formula, symmetry, system, method, remark, result
monoclinic Ba2VPO7, No. 8, "neutral Ba_i defect, 33-atom cell", LDA+U, -, M_tot per cell 2 Bohr magnetons; largest local spin magnetic moment μ_spin 0.907 Bohr magnetons
orthorhombic ditantalum pentoxide, No. 65, "Rh_Ta defect, 1 in 12", PBEsol+SOC, -, M_tot per cell 1.986 Bohr magnetons; largest local spin magnetic moment μ_spin 0.818 Bohr magnetons; maximum absolute local orbital moment 0.010 Bohr magnetons
cubic Sr2ZrMnO6, No. 225, "F_O defect, 1 in 24", r²SCAN, not the ground state, M_tot per cell 13 Bohr magnetons; largest local spin magnetic moment μ_spin 3.392 Bohr magnetons
karrooite (MgTi2O5), Cmcm, "P substituting for O (next to 1 Mg and 3 Ti), 1 in 30", PBEsol, -, M_tot per cell 1 Bohr magnetons; largest local spin magnetic moment μ_spin 0.408 Bohr magnetons
Na2TlBiI6, R3, "neutral Na vacancy (site 1 of 2), 30-atom cell", MVS, "doubtful: the moment doesn't fit the electron count, so bands are partly filled on this k-mesh", M_tot per cell 0.783 Bohr magnetons; largest local spin magnetic moment μ_spin 0.227 Bohr magnetons
chalcopyrite CdGeP2, I-42d, "Ti substituting for Cd, 1 in 8", PBEsol, -, M_tot per cell 2 Bohr magnetons; largest local spin magnetic moment μ_spin 1.042 Bohr magnetons
GeCu2O4, C2/c, "Ti substituting for Ge, 1 in 4", LDA, -, M_tot per cell 0.000 Bohr magnetons; largest local spin magnetic moment μ_spin 0.000 Bohr magnetons
rhombohedral RbTlI2, No. 160, "Pb_Tl defect, 1 in 7", PBEsol, "doubtful: the moment doesn't fit the electron count, so bands are partly filled on this k-mesh", M_tot per cell 0.750 Bohr magnetons; largest local spin magnetic moment μ_spin 0.281 Bohr magnetons
D03 Fe3Ga, -, "Hg_Ga defect, 25% Hg", HSE06, -, M_tot per cell 35.17 Bohr magnetons; largest local spin magnetic moment μ_spin 3.220 Bohr magnetons
Te2O3F2, P-1, "P substituting for O (site 3 of 3), 1 in 12", mTASK, -, M_tot per cell 1 Bohr magnetons; largest local spin magnetic moment μ_spin 0.455 Bohr magnetons
ZrSe3, P21/m, "Co substituting for Se (site 2 of 3), 1 in 24", LDA, "doubtful: the moment doesn't fit the electron count, so bands are partly filled on this k-mesh", M_tot per cell 1.996 Bohr magnetons; largest local spin magnetic moment μ_spin 1.566 Bohr magnetons
monoclinic ordered Ga0.5Al0.5As, No. 6, "neutral As_i defect, 48-atom cell", r2SCAN+rVV10, -, M_tot per cell 1 Bohr magnetons; largest local spin magnetic moment μ_spin 0.180 Bohr magnetons
zinc-blende indium monophosphide, -, "Ir_In defect, 1 in 16", r²SCAN, "doubtful: the moment doesn't fit the electron count, so bands are partly filled on this k-mesh", M_tot per cell 0.668 Bohr magnetons; largest local spin magnetic moment μ_spin 0.262 Bohr magnetons
Ni2Mo3O8, P63mc, "Au substituting for Ni (6-fold site), 1 in 4", TM, "doubtful: the moment doesn't fit the electron count, so bands are partly filled on this k-mesh", M_tot per cell 5.878 Bohr magnetons; largest local spin magnetic moment μ_spin 1.588 Bohr magnetons
β-carborundum, -, "Cd_Si defect, 1 in 27", OFR2, "doubtful: the moment doesn't fit the electron count, so bands are partly filled on this k-mesh", M_tot per cell 1.776 Bohr magnetons; largest local spin magnetic moment μ_spin 0.153 Bohr magnetons
NaZnSO4F, C2/c, "P substituting for O (site 2 of 2), 1 in 16", TASK, -, M_tot per cell 1 Bohr magnetons; largest local spin magnetic moment μ_spin 0.422 Bohr magnetons